We ran r2SCAN+D3(BJ) on Mg substituting for Ga (site 1 of 3) in GaAlAsSb (Cm) (1 in 9) (remark: doubtful) and found that its substitutional energy is 0.03 eV.

We ran r2SCAN+rVV10 on Te-site vanadium in monoclinic tellurium(IV) oxide (TeO$_2$) (C2/c) (on 1 of 8 sublattice sites) and found that its substitutional energy is -3.29 eV.

We ran DFT-r2SCAN on Ga-site Ge (GeGa) in tetragonal AgGa$_2$AsSe$_2$ (I$\bar{4}$m2) (on 1 of 10 sublattice sites) and found that its substitutional energy is 1.69 eV.

When Ba-site Ca (CaBa) in tetragonal perovskite barium metatitanate (on 1 of 8 sublattice sites) is calculated with r2SCAN+rVV10 (remark: doubtful: it includes the strain energy of another functional's geometry), the substitutional energy is 0.37 eV.

When K substituting for La in MgLa2Rh3Ge4 (P-4m2) (1 in 8) is calculated with optB88-vdW (remark: doubtful: it includes the strain energy of another functional's geometry), the substitutional energy is 2.50 eV.

When Rh-site Ir (IrRh) in tetragonal CaRhN (P4$_2$/mmc) (on 1 of 8 sublattice sites) is calculated with mBEEF (remark: doubtful: it includes the strain energy of another functional's geometry), the substitutional energy is 0.16 eV.

When Mo substituting for W (10-fold site) in WAl4 (Cm) (1 in 6) is calculated with DFT-HSE06, the substitutional energy is -0.60 eV.

When Rh-site Ni (NiRh) in tetragonal RhPtCu$_6$ (P4/mmm) (on 1 of 4 sublattice sites) is calculated with DFT-HSE06, the substitutional energy is 0.12 eV.

We ran PET-OMAD-S (machine-learned potential) on P-site Se (SeP) in NiAs-type aluminum monophosphide (P6$_3$/mmc) (on 1 of 18 sublattice sites) and found that its substitutional energy is -0.78 eV.

We ran DFT-r2SCAN on Cu-site Ni (NiCu) (2-fold site) in triclinic copper antimony disulphide (CuSbS$_2$) (P$\bar{1}$) (on 1 of 8 sublattice sites) and found that its substitutional energy is 0.08 eV.

When Fe-site Ru (RuFe) (6-fold site) in tetragonal triiron tetraoxide (Fe$_3$O$_4$) (I4$_1$/amd) (on 1 of 12 sublattice sites) is calculated with DFT-r2SCAN, the substitutional energy is 1.37 eV.

We ran MACE-MPA-0 (machine-learned potential) on Ta-site Zr (ZrTa) in cubic Au$_3$TaSe$_4$ (P$\bar{4}$3m) (on 1 of 4 sublattice sites) and found that its substitutional energy is -1.13 eV.

We ran DFT-r2SCAN on Ca-site Na (NaCa) in powellite (calcium molybdenum oxide) (on 1 of 8 sublattice sites) and found that its substitutional energy is 5.87 eV.

We ran WC on Ge-site In (InGe) in monoclinic CdGePAs (C2) (on 1 of 10 sublattice sites) (remark: doubtful: it includes the strain energy of another functional's geometry) and found that its substitutional energy is 0.27 eV.

When In-site Si (SiIn) (next to 4 P) in trigonal In$_3$Ga$_3$P$_2$As$_4$ (P3m1) (on 1 of 9 sublattice sites) is calculated with DFT-HSE06 (remark: doubtful), the substitutional energy is 1.26 eV.

We ran DFT-r2SCAN on N-site Si (SiN) (next to 2 Sc and 3 Y) in orthorhombic YSc$_2$N$_3$ (Cmcm) (on 1 of 18 sublattice sites) and found that its substitutional energy is 6.47 eV.

We ran SevenNet-l3i5 (machine-learned potential) on Ag substituting for Rh (5-fold site) in La2MnRh3Sb4 (C222) (1 in 9) and found that its substitutional energy is 1.11 eV.

We ran MS-PBEl on Ge-site As (AsGe) (site 2 of 2) in trigonal Y$_2$Ge (P31m) (on 1 of 9 sublattice sites) (remark: doubtful: it includes the strain energy of another functional's geometry) and found that its substitutional energy is -0.86 eV.

When Ge-site As (AsGe) in hexagonal Y$_5$Ge$_3$C (P6$_3$/mcm) (on 1 of 12 sublattice sites) is calculated with DFT-HSE06 (remark: doubtful: it includes the strain energy of another functional's geometry), the substitutional energy is -1.43 eV.

We ran DFT-r2SCAN on Ti-site Ta (TaTi) in cubic TiMo$_3$ (Fm$\bar{3}$m) (on 1 of 8 sublattice sites) and found that its substitutional energy is -0.09 eV.

We ran DFT-r2SCAN on Te-site Br (BrTe) (next to 1 Pd, 2 Pt and 1 Se) in monoclinic PtPdTe$_2$Se$_2$ (Pc) (on 1 of 8 sublattice sites) (remark: doubtful: it includes the strain energy of another functional's geometry) and found that its substitutional energy is 0.22 eV.

When Al-site Zn (ZnAl) (site 1 of 2) in monoclinic Ti$_3$TaAl$_4$ (C2/m) (on 1 of 16 sublattice sites) is calculated with DFT-PBEsol, the substitutional energy is 0.43 eV.

When Ir-site Mn (MnIr) in rhombohedral Mg$_2$IrAl$_3$ (R$\bar{3}$m) (on 1 of 8 sublattice sites) is calculated with DFT-HSE06, the substitutional energy is 2.08 eV.

When Pt-site Mo (MoPt) in cubic Ti$_3$Pt (Pm$\bar{3}$n) (on 1 of 8 sublattice sites) is calculated with r2SCAN+SOC, the substitutional energy is 3.15 eV.

We ran DFT-HSE06 on Ge-site W (WGe) in rutile germanium(IV) oxide (on 1 of 16 sublattice sites) and found that its substitutional energy is 0.62 eV.

We ran DFT-HSE06 on Pt-site Ni (Ni$_\text{Pt}$) (next to 8 Pt and 4 V) in tetragonal V$_2$Pt$_3$ (I4/mmm) (on 1 of 15 sublattice sites) and found that its substitutional energy is 0.82 eV.

When Ge-site Si (SiGe) in orthorhombic CdSnGeO$_4$ (Pmc2$_1$) (on 1 of 4 sublattice sites) is calculated with PET-OMAD-S (machine-learned potential), the substitutional energy is -0.80 eV.

When Se-site Cl (ClSe) (site 2 of 3) in monoclinic ordered HfSe$_{1.5}$Te$_{0.5}$ (Pm) (on 1 of 12 sublattice sites) is calculated with PET-OMat-S+D3(BJ) (machine-learned potential), the substitutional energy is -0.82 eV.

When Nb-site Ag (AgNb) (site 3 of 3) in 4H-niobium(IV) selenide (on 1 of 12 sublattice sites) is calculated with r2SCAN+D3(BJ), the substitutional energy is 4.01 eV.

We ran DFT-r2SCAN on O-site As (AsO) (next to 1 Co) in orthorhombic Sr$_4$TiCoO$_8$ (Cmmm) (on 1 of 16 sublattice sites) and found that its substitutional energy is 5.14 eV.

We ran DFT-r2SCAN on As-site P (PAs) in triclinic Cs$_2$Al$_2$As$_2$O$_9$ (P$\bar{1}$) (on 1 of 8 sublattice sites) (remark: doubtful: the cell isn't fully relaxed) and found that its substitutional energy is -4.03 eV.

We ran DFT-r2SCAN on Ga-site Al (AlGa) (site 2 of 3) in orthorhombic Mg$_2$CuGa$_8$ (Cmmm) (on 1 of 24 sublattice sites) and found that its substitutional energy is -0.01 eV.